| crystal | symmetry | case | method | theoretical Eg [eV] |
|---|---|---|---|---|
| CdInPS | R3m | (11-20) surface, 6.2 Å film | GGA-PBEsol | 1.3 |
| Cd2HgS3 | P3m1, trigonal | (11-20) facet, 8.3 Å film | PBE0@PBE | 2.9 |